{"formula": "ZnIn2VO6", "sg": "P1", "case": "neutral V-on-In antisite (site 1 of 2), 30-atom cell", "xc": "DFT (r2SCAN)", "total magnetic moment per cell [Bohr magnetons]": 5, "maximum site-projected spin moment [Bohr magnetons]": 1.461}
{"formula": "sigma-Ni2P2O7", "sg": "P21/c", "case": "neutral P vacancy, 44-atom cell", "xc": "DFT (r2SCAN)", "remark": "not the ground state", "total magnetic moment per cell [Bohr magnetons]": 17, "maximum site-projected spin moment [Bohr magnetons]": 1.767}
{"formula": "chalcopyrite silver aluminium selenide", "sg": "I4̄2d", "case": "cobalt-on-aluminum substitution (CoAl), 1 in 8", "xc": "DFT (PBEsol)", "remark": "doubtful: the moment doesn't fit the electron count, so bands are partly filled on this k-mesh", "total magnetic moment per cell [Bohr magnetons]": 2.892, "maximum site-projected spin moment [Bohr magnetons]": 1.958}
{"formula": "Na₂ZnGe₂S₆", "sg": "Cc", "case": "mercury-on-sodium substitution (HgNa) (6-fold site), 1 in 8", "xc": "vdW-DF-cx", "total magnetic moment per cell [Bohr magnetons]": 0.995, "maximum site-projected spin moment [Bohr magnetons]": 0.372}